According to RPBE on r²SCAN geometries, interstitial Zn in HfC in Fm-3m (remark: not checked against measurements) has a heat of solution of Zn from bulk zinc of 6.39 eV.